Calculated properties

At the DFT (PBE) level, Rb$_{2}$Gd$_{2}$Ti$_{3}$O$_{10}$ in I4/mmm, #139 shows a magnetic moment per atom of 0.0 μB/atom.
At the vdW-DF-cx level, bismuth dioxide in C2/c, #15 shows a magnetic moment per atom of 0.0 μB/atom.